Computed values

nickel monosilicide (Pnma), As_Si–C_Ni pair with C off-center, MnP structure, supercell of 96 lattice sites, interatomic distance 3.41 Å, site-to-site distance 3.93 Å, 1 shared host neighbour(s), C bonded to 4 Si and 1 Ni by r2SCAN meta-GGA => shortest C-Si interatomic distance 1.89 angstrom, distance of the carbon atom from its nominal lattice position 0.92 angstrom